Computed values

## alpha-cristobalite SiO₂ (101) surface carrying 4.9 × 10¹⁴ single silanols/cm², band of the C-H stretch of CH bonded to two O (one mode per cell) at the reacting site after the step O-HfCl3* + HCOOH → O-HfCl2(O2CH)* + HCl (earlier: HfCl4 binds at O-H and loses Cl as HCl), in-plane cell area of 1.6 nm²
DFT (PBEsol) results
remark: not checked against measurements; another conformer than in r2SCAN+rVV10; the product may have lower forms; rough, from few k-points
absolute IR intensity A per cell (E ∥ surface, both directions summed): 29 km/mol

## β-Si₃N₄(0001) with NH₂ and NH coverages of 6.0 and 6.0 nm⁻², band of the antisymmetric Si-N stretch of NH bonded to two Si (one mode per cell) at the reacting site before the step N-H* + Hf(NEtMe)4 → N-Hf(NEtMe)3* + HNEtMe, in-plane cell area of 1.5 nm²
rev-vdW-DF2 results
remark: not checked against measurements; less sure, as it couples to atoms that were held
absolute IR intensity A per cell (E-field perpendicular to the surface): 3.2 km/mol

## adsorbate-free Si(001)-(2x1), band of the antisymmetric Sn-H stretch of SnH3 bonded to Ge (one mode per cell) at the reacting site after the step SnH4(g) → SnH3* + H* (at neighbouring atoms of two dimers in one row (bare Ge and bare Ge)), in-plane cell area of 2.4 nm²
DFT (PBEsol) results
remark: not checked against measurements; the product may have lower forms
absolute IR intensity A per cell (E-field perpendicular to the surface): 6.5 km/mol